DFT results

Crystal, Space group, Case, expt., Functional, Remark, Result
Ba₆O₅F, C2/m, -, -, SevenNet-0 (machine-learned potential), -, volume 22.6 Å³ per atom
Sc₂Rh₄Cu₂B, I4/mmm, "neutral Sc on the Cu site, 36-atom cell", -, DFT-r2SCAN, -, density of states within about 0.4 eV of the Fermi level 0.239 states/eV per atom
MgCd₂SSe₂, P3m1, "Bi substituting for Se (next to 3 Cd and 3 Mg), 1 in 18", -, r2SCAN+D3(BJ), "doubtful: the moment doesn't fit the electron count, so bands are partly filled on this k-mesh", net spin moment of the cell 0.778 μB; largest spin moment on one atom 0.216 μB
Sc₂CoIn, P4/mmm, -, -, DFT-r2SCAN, -, lattice constant a 3.289 Å; lattice constant c 7.087 Å; density 5.710 g/cm³; mean distance to the nearest neighbour 2.849 Å; shortest distance between two atoms 2.766 Å
(110) Mn₃Fe₄Co₂Ni surface, Pmmm, 4.0 Å film, -, DFT-HSE06, -, density of states within about 0.2 eV of the Fermi level 0.364 states/eV per atom; spin polarisation near the Fermi level -11.90 %; largest spin moment on one atom 4.135 μB
Ti₆InGaO₂, Amm2, -, -, DFT-r2SCAN, -, density of states within about 0.4 eV of the Fermi level 0.628 states/eV per atom; energy of mixing from Ti3GaO and Ti3InO in the Cmcm structure 12.47 meV/atom
HfMo₂O₈, -, "neutral O vacancy (2-fold site) in a sheet, 33-atom cell, from the pure elements", -, DFT-r2SCAN, -, formation energy 5.42 eV
zinc-blende ScN, -, -, ScN (Fm-3m): band gap 0.9 eV, DFT-PBEsol, -, theoretical band gap 2.36 eV
Y₂IrNi, P4/mmm, "neutral Ir on the Ni site, 32-atom cell", -, vdW-DF-cx, -, density of states within about 0.4 eV of the Fermi level 0.542 states/eV per atom
sigma-Ni2P2O7, P21/c, -, -, DFT-HSE06, not the ground state, theoretical band gap 5.05 eV
Hf₅ZrFe₈In₂, C2/m, -, -, PET-OMat-S (machine-learned potential), -, volume 15.2 Å³ per atom
(110) Fe₂Pt₃Ni surface, P4/mmm, 5.7 Å film, -, HSEsol, -, theoretical band gap 0.00 eV
HfTiNi2Si2, R3m, "(11-20) surface, 6.0 Å film", -, DFT-PBEsol, -, work function 4.19 eV
(100) RbCl₃ surface, P-1, 16.5 Å film, -, HSE12s, -, theoretical smallest direct gap 3.726 eV
Pt₂Ni₃CuAl₆, Amm2, "Au substituting for Pt (next to 8 Al, 1 Cu, 1 Ni and 4 Pt), 1 in 4", -, optB88-vdW, -, density of states within about 0.4 eV of the Fermi level 0.301 states/eV per atom
half-Heusler MgPtSn, -, "neutral native Mg interstitial, 24-atom cell", -, DFT-r2SCAN, -, largest shift of a host atom 0.141 Å